Simulation summary

Formula, Space group, Functional, Bulk modulus [GPa]
PdMoO₄, C2/c, DFT-r2SCAN, 61